{"compound": "free-standing (111) slab of polar orthorhombic (Pca21) HfO2 with 5 cation layers", "system": "polar axis [001], H2O-covered surfaces (5 H2O/45 Å² each)", "method": "one-shot HSE06 on r2SCAN+rVV10 orbitals and geometries", "remark": "not checked against measurements", "bulk energy of the parent phase with respect to monoclinic P21/c bulk [meV per cation]": 71.9}
{"compound": "single tin atom substituted into the rhodium lattice 4.0 Å beneath the (110) face", "method": "BEEF-vdW on rescaled rev-vdW-DF2 geometries", "remark": "the same calculation in rev-vdW-DF2 missed its lab check on pure metals", "formation energy of substitutional Sn on the Rh site (relative to bulk solid α-Sn and Rh) [eV]": -0.74}
{"compound": "calcium and tantalum co-doped AlN, hexagonal BN-like polymorph with planarity enforced, 25% and 12.5% of cation sites respectively", "system": "σ = 0, single SQS configuration, Al30Ca12Ta6N48", "method": "r2SCAN+rVV10", "remark": "not checked against measurements", "unit-cell dimension a [Å]": 3.540, "lattice constant c [Å]": 4.338}
{"compound": "monoclinic gallium oxide", "system": "nitrogen-on-oxygen substitution, 3-fold Ga-coordinated O site, mean distance 1.91 Å, total magnetic moment 1 μB for q = +4 and 0 μB for q = +3", "method": "HISS", "remark": "it has rearranged away from the named sites; the same atoms are lower as another defect; one charge is never the lowest (negative U); the spin is unsure; such barriers missed their lab check, and real ones can be far lower", "height of the crossing point above the initial-state minimum in the configuration coordinate diagram, electron capture at q = +4 [eV]": 0.70, "ΔE_b for e⁻ capture (Marcus), initial charge state +4 [eV]": 0.44}
{"compound": "interstitial H in amorphous InGaZnO4 of low density (5.53 g/cm³)", "system": "168-atom sample no. 2", "method": "DFT-HSE06", "remark": "a learned potential made the glass; not checked against measurements; the RPA puts such levels lower in energy", "position of the (+1/-1) defect level below the bottom of the conduction band (energetically most favourable site for each charge, hydride centres only at -1) [eV]": -0.88, "trap depth below E_C of the (+1/-1) level, with the energetically preferred site taken for each charge [eV]": -0.58}
{"compound": "N-decorated O vacancy near the interface of amorphous SiO2 on amorphous InGaZnO4", "system": "1.6 Å deep in a-SiO2, measured from interface 1", "method": "DFT-HSE06", "remark": "one site in one model; shallow levels aren't counted", "equilibrium trap charge state with E_F at E_v of a-InGaZnO4 [e]": 1, "most stable charge state when E_F lies at the CBM of a-InGaZnO4 [e]": -1}
{"compound": "amorphous SiO2 with one OH group to six Si (modelled as Si36O75H6)", "system": "reaction Si-O + HF → Si-F + H-O of one molecule with one Si-O bond, at one 1.61 Å bond picked for a low transition state, with the attacked Si bonded to 4 O, and the leaving O to 2 Si at an angle of 130° to the bond", "method": "rev-vdW-DF2 on r2SCAN+rVV10 geometries", "remark": "not checked against measurements; the glass is a bond-switching model", "pre-reactive complex energy relative to the separated reactants (free molecule and empty glass) [eV]": -0.42}
{"compound": "bare C54-phase TiSi2(001)", "system": "HfCl4 adsorbed on a full inhibitor layer of aniline (bound by aniline → C6H6N* + H*; 4.5 per nm²), less one molecule per cell,, 1.57 nm² supercell", "method": "transition-state theory on r2SCAN+rVV10", "remark": "not checked against measurements; the slab has a lower form; with estimated vibrations", "Arrhenius activation energy for molecular desorption (250 °C) [eV]": 0.65, "log10(ν_des / s⁻¹) for desorption of the intact molecule at 250 °C": 17.6, "base-10 logarithm of the rate constant for desorption of the intact molecule in s⁻¹ at 150 °C": 9.9, "base-10 logarithm of the rate constant for desorption of the intact molecule in s⁻¹ at 250 °C": 11.4, "base-10 logarithm of the rate constant for desorption of the intact molecule in s⁻¹ at 350 °C": 12.4}
{"compound": "short-circuited Mo(110)/Hf0.5Zr0.5O2(001)/Mo(110) capacitor with a polar Pca2_1 film", "system": "8 cation planes thick, ordered alloy, bcc Mo strained to fit the film, abrupt single-domain model, polarization counted from cubic fluorite, polarized from bottom to top, with one O vacancy between cation planes 3 and 4 from the bottom, on a site that is fourfold in the bulk, one per 79 Å², neutral cell, planes counted from the interface that the polarization points away from", "method": "r2SCAN+rVV10", "remark": "not checked against measurements", "N(E_F) in cation plane 1 [per eV per cation]": 0.096, "N(E_F) in cation plane 2 [per eV per cation]": 0.0058, "N(E_F) in cation plane 3 [per eV per cation]": 0.0026, "N(E_F) in cation plane 4 [per eV per cation]": 0.0020, "N(E_F) in cation plane 5 [per eV per cation]": 0.00012, "N(E_F) in cation plane 6 [per eV per cation]": 0.00068}
{"compound": "reaction RuF* → Ru* + F* on Ru(0001) precovered with 9.8 NH per nm²", "system": "surface cell area 1.02 nm²", "method": "r2SCAN+rVV10//rev-vdW-DF2", "remark": "the same calculation in rev-vdW-DF2 missed its lab check on clean surfaces' barriers; the barrier may be too high, as the path starts above the reactants' lowest state", "activation barrier relative to the adsorbed reactant [eV]": 1.52, "transition-state destabilisation relative to the clean surface, both energies referenced to the gas (positive = less stable) [eV]": 1.42}
{"compound": "bare W(110)", "system": "reaction [C2H3O2]* + HfCp(NMe2)3 → NMe2* + [C2H3O2]Hf(C5H5)(NMe2)2* (HfCp(NMe2)3 = (cyclopentadienyl)tris(dimethylamido)hafnium) at a full inhibitor layer of acetic acid (bound by AcOH → C2H3O2* + ½ H2; 7.4 per nm²), 1.48 nm² cell", "method": "r2SCAN+rVV10", "remark": "not checked against measurements; from a constrained structure, not a true saddle", "E_TS relative to the separated reactants [eV]": 7.80, "barrier height measured from the adsorbed state [eV]": 8.41}
{"compound": "interstitial oxygen in amorphous indium zinc oxide (In:Zn = 5:1)", "system": "-1 charge state, O coordinated to three In atoms at 2.17, 2.19 and 2.32 Å", "method": "DFT-r2SCAN", "remark": "a learned potential made the glass", "net Bader charge of that oxygen atom [e]": -0.96}
{"compound": "atomic H on C-precovered Ir(111) (3.9 C/nm²)", "system": "surface cell area 1.03 nm²", "method": "RPBE//rev-vdW-DF2", "remark": "the same calculation in rev-vdW-DF2 missed its lab check on clean surfaces; the layer rearranges into a lower form than its reference; the search may have missed a lower arrangement of the layer", "reaction energy of formation from gaseous H2 [eV]": -0.22, "ΔE_ads relative to the clean surface (positive = weaker adsorption) [eV]": 0.16}
{"compound": "vapor-phase RuI2(CO)2 splitting into neutral RuI2(CO) and CO fragments", "method": "B2GP-PLYP-D3(BJ)//ωB97X-D3(BJ)", "remark": "not checked against measurements", "bond cleavage energy at 0 K [eV]": 2.11}
{"compound": "BN (boron nitride)", "space_group": "F-43m", "system": "chromium-on-boron substitution, +1 charge state with 2 unpaired e⁻", "method": "PBEsol (partly with r2SCAN force constants) + T-matrix", "remark": "not checked against measurements; the defect's scattering is probably a little low; a weak resonance can come from the cell's size; leaves out scattering by the defect's spin or reorientation; from a small supercell, whose images affect the defect strongly", "phonon frequency at the scattering resonance [THz]": 6.7}
{"compound": "Al(CH3)3 adsorbate on the aluminum-terminated (001) face of θ-CuAl2", "method": "r2SCAN+rVV10//rev-vdW-DF2", "remark": "the same calculation in rev-vdW-DF2 missed its lab check", "adsorption energy, with more negative values meaning stronger binding [eV]": -1.14, "formation energy E_f with respect to solid aluminum and gaseous CH4 and H2 [eV]": 1.04}